DFT results

## Ga4Sb3P in I-42m
DFT (r2SCAN) results
modulus of elasticity in shear: 39 GPa
E-modulus: 96 GPa

## Li$_6$SbTe$_2$ in No. 164
r2SCAN+D4 results
density: 3.40 g/cm³
energy above the convex hull of competing phases: 82 meV per atom
DOS at E$_F$: 0.21 per eV per atom